Computed values

With r²SCAN+rVV10, we obtain for wurtzite ZnO with Cd on 8.33% of the cation sites ((0001) film at +3% biaxial strain, one quasi-random Zn44Cd4O48 cell, single domain) a clamped-ion piezoelectric constant e33 of -0.56 C/m², an internal-strain part of the piezoelectric constant e33 of 2.46 C/m² and a clamped-ion elastic constant C33 of 259 GPa.

Calculations on polar orthorhombic (Pca21) HfO₂ with Na on 6.25% of the cation sites and compensating vacancies on 4.69% of the O sites (stress-free, one quasi-random Hf30Na2O61 cell, single domain, axis 1 the long one and 3 along the polarization as counted from fluorite) with r²SCAN+rVV10 (remark: functionals disagree widely) yield a clamped-ion piezoelectric constant e33 of 0.45 C/m² and an internal-strain part of the piezoelectric constant e33 of -0.40 C/m².

With r²SCAN+rVV10, we obtain for wurtzite ZnO with 25% Cd on the cation sublattice ((0001) film at -3% biaxial strain, one quasi-random Zn36Cd12O48 cell, single domain) a clamped-ion piezoelectric constant e33 of -0.72 C/m², an internal-strain part of the piezoelectric constant e33 of 1.80 C/m² and a clamped-ion elastic constant C33 of 331 GPa.